Simulation summary

LiTl2VCl5 (space group Cmc21) by r2SCAN+U+rVV10 → effective density of states at the valence band edge at room temperature 1.5e+20 per cm³, valence-band separation Ev1 − Ev2 within the VBM spin channel 0.00 eV, energy distance to the opposite-spin VBM 1.05 eV
Fr2LiCmBr6 (space group Fm-3m) by r2SCAN+rVV10 → effective density of states at the valence band edge at room temperature 3e+20 per cm³, valence-band separation Ev1 − Ev2 within the VBM spin channel 0.00 eV, energy distance to the opposite-spin VBM 0.14 eV
Sr2CeCrO6 (space group P21/c) by r2SCAN+U → effective density of states at the valence band edge at room temperature 2.4e+20 per cm³, valence-band separation Ev1 − Ev2 within the VBM spin channel 0.00 eV, energy distance to the opposite-spin VBM 0.71 eV
CrZrVO6 (space group P42nm) by r2SCAN+U → effective density of states at the valence band edge at room temperature 2e+20 per cm³, valence-band separation Ev1 − Ev2 within the VBM spin channel 0.00 eV, energy distance to the opposite-spin VBM 0.53 eV